According to r2SCAN-D4/SMD//B3LYP-D4, Si-Si bond cleavage in SiH$_{2}$(SiH$_{3}$)-SiH$_{3}$ (a cluster model of silicon) by NH$_{2}$O⁻ in aqueous solution (3 further explicit waters, etchant at 1 mol/L, associative path) (remark: this method missed its lab check) has a ΔG$_{RC}$ relative to isolated reactants (T = 25 °C) of 21.9 kJ mol⁻¹, a Gibbs energy of activation Δ‡G for TS1 measured from the isolated reactants (formation of the Si-O bond, 25 °C) of 24.5 kJ mol⁻¹, a free energy of intermediate 1 (adduct) at 25 °C with respect to the separated reactants of 10.5 kJ mol⁻¹, a free energy of the second transition state (Si–Si bond breaking) with respect to the isolated reactants at 25 °C of 55.7 kJ mol⁻¹, a free energy of intermediate 2, with the bond cleaved and a new group on the centre, relative to the isolated reactants at 25 °C of 53.7 kJ mol⁻¹ and a free energy of the H-transfer transition state TS3 relative to the isolated reactants at 25 °C of 64.9 kJ mol⁻¹.
At the DLPNO-CCSD(T)/CBS//B3LYP-D4 plus ωB97M-V/SMD solvation level, Ge–Si bond cleavage in GeH$_{2}$(OH)-SiH$_{3}$ (a cluster model of SiGe) by F⁻ in aqueous solution (3 further explicit waters, etchant at 1 mol/L, associative path) (remark: this method missed its lab check) shows a ΔG$_{RC}$ relative to isolated reactants (T = 25 °C) of 31.5 kJ mol⁻¹, a free energy of intermediate 1 (adduct) at 25 °C with respect to the separated reactants of 55.0 kJ mol⁻¹, a free energy of intermediate 2, with the bond cleaved and a new group on the centre, relative to the isolated reactants at 25 °C of 136.1 kJ mol⁻¹, a G(Int3) − G(separated reactants) at 25 °C (Int3: bond cleaved, new group on the centre) of 146.1 kJ mol⁻¹, a TS4 Gibbs energy ΔG referenced to the separate reactants at 25 °C (transfer of hydrogen) of 157.5 kJ mol⁻¹ and a free energy of the product complex with respect to the isolated reactants at 25 °C of 33.9 kJ mol⁻¹.
According to ωB97M-V/C-PCM//B3LYP-D4, the aqueous cleavage of the Si-C bond of Si(OH)3-C≡CH (a cluster model of a low-k film, as made or after a plasma) by OH⁻ (3 further explicit waters, etchant at 1 mol/L, associative path) (remark: this method missed its lab check) has a ΔG$_{RC}$ relative to isolated reactants (T = 25 °C) of -27.0 kJ mol⁻¹, a ΔG$_{TS1}$ referenced to the separate reactants (Si–O bond making and H transfer, T = 25 °C) of 27.9 kJ mol⁻¹, a free energy of the adduct intermediate relative to the isolated reactants at 25 °C of -7.4 kJ mol⁻¹, a relative free energy of TS2 at 25 °C (Si-C cleavage and H transfer, separated reactants taken as zero) of 9.4 kJ mol⁻¹ and a free energy of the product complex with respect to the isolated reactants at 25 °C of -66.0 kJ mol⁻¹.
At the r2SCAN-D4/SMD//B3LYP-D4 level, the aqueous cleavage of the Si-C bond of Si(CH2SiH3)2(OH)-CH2SiH3 (a cluster model of SiC or SiCO) by HF (3 further explicit waters, etchant at 1 mol/L, dissociative path) (remark: this method missed its lab check) shows a ΔG$_{RC}$ relative to isolated reactants (T = 25 °C) of 15.8 kJ mol⁻¹, a Gibbs free energy change from the isolated reactants to the first transition state, which involves hydrogen transfer, at 25 °C of 134.6 kJ mol⁻¹, a Gibbs free energy of the first intermediate (bond intact) relative to the separated reactants at 25 °C of 130.7 kJ mol⁻¹, a G$_{rel}$ of Int2 (bond cleaved without replacement, T = 25 °C, isolated reactants as zero) of 107.0 kJ mol⁻¹ and a free energy of the product complex with respect to the isolated reactants at 25 °C of -89.1 kJ mol⁻¹.
At the r2SCAN-D4/SMD//B3LYP-D4 level, the aqueous cleavage of the Zn-O bond of Zn(OH)(H2O)2-OZn(OH)(H2O)2 (a cluster model of an oxide of In, Ga, Zn or Sn, such as IGZO or ITO) by two HF (3 further explicit waters, etchant at 1 mol/L, its parts already together, a path on which the metal first binds the new group) (remark: this method missed its lab check; includes the metal's uptake of water; the metal may hold too few waters; forms with a further bridge, which can be much lower, were left out) shows a ΔG$_{RC}$ relative to isolated reactants (T = 25 °C) of -64.8 kJ mol⁻¹, a Gibbs energy of activation Δ‡G for TS1 measured from the isolated reactants (formation of the Zn-F bond, 25 °C) of -52.6 kJ mol⁻¹, a G$_{rel}$ of the 1st intermediate (intact bond, new metal-bound group other than H2O, T = 25 °C, referenced to separated reactants) of -68.9 kJ mol⁻¹, a ΔG‡(TS2, H transfer) measured from the separated reactants at 25 °C of -50.4 kJ mol⁻¹, a Gibbs free energy change at 25 °C from the separated reactants to the second intermediate, with the bond intact and a new non-water ligand on the metal center of -49.3 kJ mol⁻¹ and a G(TS3, Zn-O breaking) − ΣG(isolated reactants) at 25 °C of -37.4 kJ mol⁻¹.
At the PBE0-D3(BJ)/SMD//B3LYP-D4 level, HCl-mediated Sn–O bond scission in aqueous Sn(OH)$_{3}$-OSn(OH)$_{2}$CH$_{3}$ (a molecular model of a tin-oxo photoresist) (3 further explicit waters, etchant at 1 mol/L, its parts already together, a path on which the metal first binds the new group) (remark: this method missed its lab check; includes the metal's uptake of water; the metal may hold too few waters; forms with a further bridge, which can be much lower, were left out) shows a ΔG$_{RC}$ relative to isolated reactants (T = 25 °C) of -45.3 kJ mol⁻¹, a Gibbs energy of activation Δ‡G for TS1 measured from the isolated reactants (formation of the Sn-Cl bond, 25 °C) of -26.1 kJ mol⁻¹, a G(intermediate) − G(separated reactants) at 25 °C (bond intact, new non-aqua ligand on the metal) of -74.9 kJ mol⁻¹, a free energy of the second transition state (Sn–O bond breaking) relative to the isolated reactants at 25 °C of -48.4 kJ mol⁻¹ and a free energy of the product complex with respect to the isolated reactants at 25 °C of -66.5 kJ mol⁻¹.
At the LC-ωPBE-D3(BJ)/SMD//B3LYP-D4 level, H$_{2}$PO$_{4}$⁻ attack on a Zr(OH)$_{3}$-OZr(OH)$_{3}$ cluster representing ZrO$_{2}$ with Zr–O bond rupture in aqueous medium (3 further explicit waters, etchant at 1 mol/L, a path on which the metal first binds the new group) (remark: this method missed its lab check; includes the metal's uptake of water; the metal may hold too few waters; forms with a further bridge, which can be much lower, were left out) shows a ΔG$_{RC}$ relative to isolated reactants (T = 25 °C) of -63.4 kJ mol⁻¹, a Gibbs energy of activation Δ‡G for TS1 measured from the isolated reactants (formation of the Zr-O bond, 25 °C) of -36.9 kJ mol⁻¹, a G$_{rel}$ of the 1st intermediate (intact bond, new metal-bound group other than H2O, T = 25 °C, referenced to separated reactants) of -108.9 kJ mol⁻¹, a ΔG‡(TS2, H transfer) measured from the separated reactants at 25 °C of -74.9 kJ mol⁻¹, a Gibbs free energy change at 25 °C from the separated reactants to the second intermediate, with the bond intact and a new non-water ligand on the metal center of -104.4 kJ mol⁻¹ and a ΔG‡ for Zr-O bond formation via TS3 measured from the separated reactants at 25 °C of -101.9 kJ mol⁻¹.
According to r2SCAN-D4/SMD//B3LYP-D4, aqueous Si–F bond cleavage in Si(OH)F$_{2}$-F by H2O with the assistance of HF (3 further explicit waters, etchant at 1 mol/L, associative path) (remark: this method missed its lab check) has a ΔG$_{RC}$ relative to isolated reactants (T = 25 °C) of 19.7 kJ mol⁻¹, a free energy of intermediate 1 (adduct) at 25 °C with respect to the separated reactants of 8.1 kJ mol⁻¹, a Gibbs free energy of the second intermediate (adduct) relative to the separated reactants at 25 °C of 4.1 kJ mol⁻¹, a ΔG of TS3 vs. separated reactants (Si-F bond breaking, 3 H transfers, 25 °C) of 34.1 kJ mol⁻¹ and a free energy of the product complex with respect to the isolated reactants at 25 °C of 14.7 kJ mol⁻¹.